DFT results

Ni5Ga6 (space group C2/m), neutral Ni vacancy (site 2 of 3), 33-atom cell | GAM | density of states within about 0.4 eV of the Fermi energy 0.415 states/eV per atom